Computed values

| Compound | System | Functional | Remark | Binding energy (positive if bound) relative to interstitial H 6.0 Å into the amorphous InGaZnO4 (Fermi level at the VBM of amorphous InGaZnO4) [eV] | Binding energy (positive if bound) relative to interstitial H 6.0 Å into the amorphous InGaZnO4 (Fermi level at mid-gap of amorphous InGaZnO4) [eV] |
|---|---|---|---|---|---|
| defect complex of N_O and H near the interface of amorphous SiO2 on amorphous InGaZnO4 | 1.3 Å into the a-InGaZnO4 from interface 1 | DFT-HSE06 | one site in one model; includes a wider rearrangement of the stack; an unsure charge correction; the passivant doesn't stay bonded at the defect; not checked against measurements | 0.20 | 0.20 |